formula	case	functional	remark	result
WSi2(001) (I4/mmm) on top of SrGa2Te4(010) (Cccm)	-	r²SCAN+rVV10	-	shortest distance across the interface 2.78 angstrom; interfacial dipole energy 1.18 eV
junction between InxAl1−xN (x = 0.3125) and AlxGa1−xN (x = 0.8125), pseudomorphic on GaN(0001)	-	HSE06 + spin-orbit coupling	-	CBM of Al0.8125Ga0.1875N relative to In0.3125Al0.6875N 1.266 eV; computed Eg(In0.3125Al0.6875N) 2.908 eV; computed Eg(Al0.8125Ga0.1875N) 4.669 eV
AuSn contact on Ga2AsSb(001)	-	r²SCAN with HSE06 band edges	this method failed its lab check	φBn 0.31 eV; φBp 0.11 eV
As in place of Si at the interface of Mo(110) on 4H-SiC(0001)	1.22×10¹⁴ per cm²	r2SCAN	a lone dopant may differ; an idealized interface; this method failed its lab check on Si and Ge	E(X_Si, interior of 4H-SiC) − E(X, main interface site) 2.31 eV; relative energy of the substitutional impurity on the Si site in the 5th atomic layer of 4H-SiC (main interface site = 0) 1.70 eV; E_rel (X_Si, layer 3 of 4H-SiC) vs. main interface site 1.27 eV; relative energy of the substitutional impurity on the Si site in the 1st atomic layer of 4H-SiC (main interface site = 0) 0.00 eV
bixbyite-type Sc2O3(110) with a Rh(001) overlayer	-	r²SCAN+rVV10	this method failed a lab check: a work of adhesion's change between two substrates	ideal work of separation 1.57 J/m^2; interfacial work of adhesion (bounded above by 2γ of the metal) 1.57 J/m^2; wetting angle θ 119 degrees
a-Ta0.7Ga0.3O2.2/4H-SiC	-	r²SCAN with hybrid band edges	a learned potential made the glass	VBM of 4H-SiC relative to Ta0.7Ga0.3O2.2 2.376 eV
RuAl(100) (Pm-3m) contact on Y6WO12(11-20) (R-3)	-	r²SCAN+rVV10 with HSE06 band edges	this method failed a lab check: a barrier's change between two metals on one substrate	φBn 0.95 eV; φBp 3.46 eV
β-NaFeO2-type MgSiN2(010) with an Ir(111) overlayer	-	r²SCAN+rVV10	-	equilibrium interfacial distance d0 1.79 angstrom
olivine-type BeAl2O4(100) with a Ni(111) overlayer	-	r²SCAN+rVV10 with HSE06 band edges	-	φBn 5.16 eV
V2Ga5 contact on GaN(10-10)	-	r2SCAN	-	interfacial energy 1.77 J/m^2
Ag(111) (Fm-3m) on top of YCo5(0001) (P6/mmm)	-	r²SCAN+rVV10	-	ideal work of separation 3.22 J/m^2; shortest distance across the interface 2.68 angstrom; CPD 0.03 eV
SmRh(100) (Pm-3m) on top of HfO2(10-1) (P21/c)	-	r²SCAN+rVV10	-	shortest distance across the interface 2.22 angstrom; interfacial dipole energy 0.78 eV
a-Lu0.9Si0.1O1.55/GaN	-	r²SCAN with hybrid band edges	a learned potential made the glass	VBM of GaN relative to Lu0.9Si0.1O1.55 1.169 eV
TiAl(101) (P4/mmm) on top of Hf(0001) (P63/mmc)	-	r²SCAN+rVV10	-	ideal work of separation 3.82 J/m^2; shortest distance across the interface 2.75 angstrom; CPD -0.20 eV
FeBr2 homobilayer	-	r²SCAN+rVV10	-	W_sep 0.215 J/m^2; interlayer shear force constant per unit area 10.3 GPa/nm; vertical separation Δz from the lower layer's top atom to the upper layer's bottom atom 3.260 angstrom
a-B0.5Ti0.5O1.5N0.17/4H-SiC	-	r2SCAN	a learned potential made the glass	gate insulator density ρ_ins 2.606 g/cm3; insulator's high-frequency relative permittivity ε∞ 3.680
crystalline Ti3NbN4 electrode on a-Al2O3, with 2 interfacial O atoms per nm²	-	r²SCAN with HSE06 band edges	a learned potential made the glass; doubtful	φBp 3.681 eV
a-Ga0.9Lu0.1O1.5/4H-SiC	-	dielectric-dependent PBE0	a learned potential made the glass	computed insulator band gap 4.697 eV
RaF2(111) (Fm-3m) on top of CaO2(001) (I4/mmm)	-	r²SCAN+rVV10	-	ideal work of separation 0.49 J/m^2; shortest distance across the interface 2.23 angstrom; interfacial dipole energy 0.32 eV
junction between BaSnO3 and SrHfO3, pseudomorphic on LaInO3(001)	-	a dielectric-dependent hybrid + spin-orbit coupling	-	VBM of BaSnO3 relative to SrHfO3 -0.033 eV; computed Eg(BaSnO3) 3.041 eV; computed Eg(SrHfO3) 6.386 eV
B-terminated aluminium diboride-type ScB2(0001) with a Sb(0001) overlayer	-	r²SCAN+rVV10	-	ideal work of separation 1.53 J/m^2; wetting angle θ 0 degrees; equilibrium interfacial distance d0 2.05 angstrom
vertical MoxW1−xTe2 (x = 0.5)/PtTe2 heterostructure of monolayers	-	r²SCAN+rVV10 with HSE06 band edges	-	CBM of Mo0.5W0.5Te2 relative to PtTe2 0.207 eV
crystalline WZrC2 on amorphous HfO2 with 7 O/nm² between them	-	r2SCAN	a learned potential made the glass; this method failed its lab check	EWF 4.014 eV
TaN(11−20) (ε-TaN type) with a Cu(111) overlayer	-	r²SCAN+rVV10	-	ideal work of separation 2.04 J/m^2; interfacial work of adhesion (bounded above by 2γ of the metal) 2.04 J/m^2; wetting angle θ 84 degrees; equilibrium interfacial distance d0 1.98 angstrom